DFT results

When the dissociation of adsorbed O2 into 2 O adatoms on Rh(111) with CO preadsorbed at 9.9 nm⁻² (A = 1.01 nm²) is calculated with rev-vdW-DF2, the breaking O–O bond length in the transition state is 1.71 Å, the TS imaginary mode frequency with a frozen slab (absolute value) is 395 1/cm, the Q_ads^TS (Bader, net) is -0.85 e and the change in forward activation energy on including zero-point energy is -0.03 eV. When the first transition state in the aqueous cleavage of the Si-N bond of Si(NH2)2-NH in the ring Si(NH2)2NH(SiH2NH)3 (a cluster model of silicon nitride) by water (helped by H3PO4) (3 further explicit waters, etchant at 1 mol/L, associative path; at this point: Si-O forms) is calculated with B3LYP-D4/C-PCM, the Si–N(leaving group) distance is 1.698 Å, the absolute value of the imaginary frequency is 48 1/cm, the length of the forming Si–O bond is 3.027 Å and the ∠(incoming group···central atom–leaving group) is 84 deg.